Calculated properties

Compound  Space group  Theory  Energy relative to the R-3m structure [meV/atom]
Mg3ZnO4  Pm-3m  PBEsol  -4.61